First-principles data

Within r2SCAN meta-GGA, Bi2AuAgK4 [C2/m] (under biaxial strain of -1% in the (100) plane) is found to have a largest Au–ligand distance in the first coordination shell of 2.764 angstrom and a strain component in the direction normal to (100) of 0.848 %. AuZnP3 [C2/m] (+1.5% uniaxial strain along [100]) was studied in DFT (PBEsol), where its largest Au–ligand distance in the first coordination shell equals 2.329 angstrom and its average Poisson strain equals -0.380 %. Within DFT (PBEsol), Pb2Au4P3Sb [Cm] (uniaxial [100] strain of -2%) is found to have a largest Au–ligand distance in the first coordination shell of 2.889 angstrom and an average Poisson strain of 0.730 %. ε-Sn2Au was studied in DFT (PBE), where its largest Au–ligand distance in the first coordination shell equals 2.878 angstrom. Within DFT (PBEsol), AuPd2 [Cmcm] (4 GPa) is found to have a largest Au–ligand distance in the first coordination shell of 2.803 angstrom and a volume strain εV of -1.935 %. Within DFT (PBEsol), Sn2AuPd5 [Amm2] is found to have a largest Au–ligand distance in the first coordination shell of 2.938 angstrom. Within DFT (PBEsol), HgZnAu2Ca3Sr3 [Amm2] (under biaxial strain of +2.4% in the (001) plane) is found to have a largest Au–ligand distance in the first coordination shell of 3.314 angstrom and a strain component in the direction normal to (001) of -2.300 %. Within DFT (PBEsol), AuNi3 [Imm2] is found to have a largest Au–ligand distance in the first coordination shell of 2.667 angstrom. Within rev-vdW-DF2, BiAuH4 [Cmmm] (4 GPa) is found to have a largest Au–ligand distance in the first coordination shell of 1.937 angstrom and a volume strain εV of -9.073 %. Within r2SCAN meta-GGA, In7Cu2Ag2Au [P2] (2 GPa) is found to have a largest Au–ligand distance in the first coordination shell of 3.607 angstrom and a volume strain εV of -2.596 %. Within DFT (PBE), Sn3InAu [Cc] (under biaxial strain of -0.5% in the (100) plane) is found to have a largest Au–ligand distance in the first coordination shell of 2.953 angstrom and a strain component in the direction normal to (100) of 0.538 %. Au2Na4SbAs [Amm2] (under biaxial strain of -0.75% in the (100) plane) was studied in DFT (PBE), where its largest Au–ligand distance in the first coordination shell equals 3.026 angstrom and its strain component in the direction normal to (100) equals 0.643 %. Within DFT (PBE), Bi2AuMg4Sb3 [Pm] (uniaxial [100] strain of +1.2%) is found to have a largest Au–ligand distance in the first coordination shell of 2.762 angstrom and an average Poisson strain of -0.332 %. Within r2SCAN meta-GGA, AuTe2I [Pmma] (uniaxial [010] strain of -1.6%) is found to have a largest Au–ligand distance in the first coordination shell of 2.702 angstrom and an average Poisson strain of 0.526 %. Within DFT (PBEsol), PdAuAg2 [Pmm2] (-3% biaxial strain in the (001) plane) is found to have a largest Au–ligand distance in the first coordination shell of 2.872 angstrom and a strain component in the direction normal to (001) of 3.520 %. AuAg2Sn3 [Fmm2] was studied in DFT (PBEsol), where its largest Au–ligand distance in the first coordination shell equals 2.914 angstrom.